When LiMgGa (P3̄m1, #164) is calculated with r²SCAN, the mass density is 3.15 g/cm^3, the energy relative to the most stable decomposition products is 143 meV atom⁻¹, the atomisation energy per atom is 2.17 eV per atom and the N(EF) is 0.25 per eV per atom.
We ran r²SCAN on Sc₂PtAu (Fm3̄m, #225) and found that its mass density is 10.81 g/cm^3, its energy relative to the most stable decomposition products is 18 meV atom⁻¹, its atomisation energy per atom is 5.36 eV per atom and its N(EF) is 0.61 per eV per atom.